a-SiO₂/largely crystalline HfO₂ stack with a dipole layer of 75% P/25% Po oxide
functional: r2SCAN with HSE06's opening
remark: a learned potential made the glass
calculated slab Eg: 3.538 eV

a-SiO₂/largely crystalline HfO₂ stack with a dipole layer of 75% Ti/25% Pr oxide
functional: r2SCAN with HSE06's opening
remark: a learned potential made the glass; 4f levels left out
calculated slab Eg: 4.311 eV

a-SiO₂/largely crystalline HfO₂ stack with a dipole layer of 75% Ce/25% Lu oxide
functional: r2SCAN with HSE06's opening
remark: a learned potential made the glass
calculated slab Eg: 2.723 eV

a-SiO₂/largely crystalline HfO₂ stack with a dipole layer of 75% Al/25% Lu oxide
functional: r2SCAN with HSE06's opening
remark: a learned potential made the glass
calculated slab Eg: 4.972 eV

amorphous SiO2/largely crystalline HfO2 with an oxide layer of 50% Nb and 50% Tm
functional: r2SCAN with HSE06's opening
remark: a learned potential made the glass; 4f levels left out
calculated slab Eg: 4.283 eV

a-SiO₂/largely crystalline HfO₂ with an oxide layer holding 3.6×10¹⁴ Sc cations per cm²
functional: r2SCAN with HSE06's opening
remark: a learned potential made the glass; this method failed its lab check
calculated slab Eg: 5.075 eV

a-SiO₂/largely crystalline HfO₂ with an oxide layer holding 10.9×10¹⁴ Al cations per cm²
functional: r2SCAN with HSE06's opening
remark: a learned potential made the glass; this method failed its lab check
calculated slab Eg: 4.836 eV

a-SiO₂/largely crystalline HfO₂ stack with a dipole layer of 75% Be/25% Ge oxide
functional: r2SCAN with HSE06's opening
remark: a learned potential made the glass
calculated slab Eg: 4.932 eV

amorphous SiO2/largely crystalline HfO2 with an oxide layer of 75% Ta and 25% Ba
functional: r2SCAN with HSE06's opening
remark: a learned potential made the glass
calculated slab Eg: 4.657 eV

a-SiO₂/largely crystalline HfO₂ stack with a dipole layer of 50% Ca/50% Sr oxide
functional: r2SCAN with HSE06's opening
remark: a learned potential made the glass
calculated slab Eg: 4.787 eV

a-SiO₂/largely crystalline HfO₂ stack with a dipole layer of 50% Al/50% Sn oxide
functional: r2SCAN with HSE06's opening
remark: a learned potential made the glass
calculated slab Eg: 3.800 eV

a-SiO₂/largely crystalline HfO₂ stack with a dipole layer of 75% Zr/25% Ta oxide
functional: r2SCAN with HSE06's opening
remark: a learned potential made the glass
calculated slab Eg: 4.919 eV

a-SiO₂/largely crystalline HfO₂ stack with a dipole layer of 75% Nd/25% Sm oxide
functional: r2SCAN with HSE06's opening
remark: a learned potential made the glass; 4f levels left out
calculated slab Eg: 4.969 eV

SiO₂(amorphous)/HfO₂(largely crystalline) with a layer of NdO_x
functional: r2SCAN with HSE06's opening
remark: a learned potential made the glass; 4f levels left out
calculated slab Eg: 4.912 eV

a-SiO₂/largely crystalline HfO₂ stack with a dipole layer of 75% V/25% Ti oxide
functional: r2SCAN with HSE06's opening
remark: a learned potential made the glass
calculated slab Eg: 3.163 eV

a-SiO₂/largely crystalline HfO₂ stack with a dipole layer of 75% Pb/25% Sr oxide
functional: r2SCAN with HSE06's opening
remark: a learned potential made the glass
calculated slab Eg: 3.892 eV

amorphous SiO2/largely crystalline HfO2 with an oxide layer of 75% Nb and 25% Ge
functional: r2SCAN with HSE06's opening
remark: a learned potential made the glass
calculated slab Eg: 4.210 eV

a-SiO₂/largely crystalline HfO₂ with a mixed GdO_x–ScO_x layer (50% Gd, 50% Sc, dose 3.6×10¹⁴ cations/cm²)
functional: r2SCAN with HSE06's opening
remark: a learned potential made the glass; this method failed its lab check; 4f levels left out
calculated slab Eg: 4.992 eV

a-SiO₂/largely crystalline HfO₂ stack with a dipole layer of 75% Lu/25% Ca oxide
functional: r2SCAN with HSE06's opening
remark: a learned potential made the glass
calculated slab Eg: 4.879 eV

amorphous SiO2/largely crystalline HfO2 with an oxide layer of 50% Ba and 50% Ga
functional: r2SCAN with HSE06's opening
remark: a learned potential made the glass
calculated slab Eg: 4.726 eV

amorphous SiO2/largely crystalline HfO2 with an oxide layer of 75% La and 25% Sn
functional: r2SCAN with HSE06's opening
remark: a learned potential made the glass
calculated slab Eg: 4.307 eV

a-SiO₂/largely crystalline HfO₂ with a mixed GaO_x–InO_x layer (50% Ga, 50% In, dose 10.9×10¹⁴ cations/cm²)
functional: r2SCAN with HSE06's opening
remark: a learned potential made the glass; this method failed its lab check
calculated slab Eg: 3.867 eV

a-SiO₂/largely crystalline HfO₂ stack with a dipole layer of 50% Ba/50% Bi oxide
functional: r2SCAN with HSE06's opening
remark: a learned potential made the glass
calculated slab Eg: 4.234 eV

amorphous SiO2/largely crystalline HfO2 with an oxide layer of 50% Bi and 50% Sc, at 3.6×10¹⁴ cations/cm²
functional: r2SCAN with HSE06's opening
remark: a learned potential made the glass; this method failed its lab check
calculated slab Eg: 4.751 eV

amorphous SiO2/largely crystalline HfO2 with an oxide layer of 50% Gd and 50% Tm
functional: r2SCAN with HSE06's opening
remark: a learned potential made the glass; 4f levels left out
calculated slab Eg: 4.867 eV

amorphous SiO2/largely crystalline HfO2 with an oxide layer of 75% P and 25% Ge
functional: r2SCAN with HSE06's opening
remark: a learned potential made the glass
calculated slab Eg: 4.747 eV

a-SiO₂/largely crystalline HfO₂ with a mixed BO_x–BaO_x layer (50% B, 50% Ba, dose 10.9×10¹⁴ cations/cm²)
functional: r2SCAN with HSE06's opening
remark: a learned potential made the glass; this method failed its lab check
calculated slab Eg: 4.749 eV

a-SiO₂/largely crystalline HfO₂ with a mixed DyO_x–InO_x layer (50% Dy, 50% In, dose 3.6×10¹⁴ cations/cm²)
functional: r2SCAN with HSE06's opening
remark: a learned potential made the glass; this method failed its lab check; 4f levels left out
calculated slab Eg: 4.604 eV

a-SiO₂/largely crystalline HfO₂ stack with a dipole layer of 50% La/50% Sr oxide
functional: r2SCAN with HSE06's opening
remark: a learned potential made the glass
calculated slab Eg: 4.798 eV

a-SiO₂/largely crystalline HfO₂ stack with a dipole layer of 50% La/50% Mo oxide
functional: r2SCAN with HSE06's opening
remark: a learned potential made the glass
calculated slab Eg: 3.537 eV

a-SiO₂/largely crystalline HfO₂ stack with a dipole layer of 50% C/50% Y oxide
functional: r2SCAN with HSE06's opening
remark: a learned potential made the glass
calculated slab Eg: 5.016 eV

amorphous SiO2/largely crystalline HfO2 with an oxide layer of Rb, at 10.9×10¹⁴ cations/cm²
functional: r2SCAN with HSE06's opening
remark: a learned potential made the glass; this method failed its lab check
calculated slab Eg: 3.337 eV